First-principles data

1. silicon-III: DFT (PBE) cell parameter a 6.658 angstrom; vs experiment: a = 6.636 Å (Si-III (BC8), metastable, recovered to ambient pressure)
2. tetragonal BaPbZr2O6 (#123): DFT-LDA cell parameter a 4.118 angstrom, c-axis lattice parameter 8.230 angstrom, crystal density 7.410 g/cm³, mean nearest-neighbour distance 2.224 angstrom, average distance between Pb and its 12 nearest neighbours 2.906 angstrom
3. tetragonal SrAgNiAs2 (#119), P atom occupying an As lattice site, under +2% of biaxial strain in the (001) plane, 10% P: DFT (PBEsol) cell parameter a 4.340 angstrom, c-axis lattice parameter 10.25 angstrom, average nearest-neighbor distance at the 5-coordinate dopant site 2.379 angstrom, atomic volume change ΔΩ/Ω0 -0.876 %
4. hexagonal TaMoS2Te2 (#187): PBE+D3(BJ) cell parameter a 3.281 angstrom, c-axis lattice parameter 13.26 angstrom